Calculated properties

wurtzite BeTe, (112̄0) plane strained biaxially by +1.5%
functional: DFT-r2SCAN
strain along the (112̄0) plane normal: -0.634 %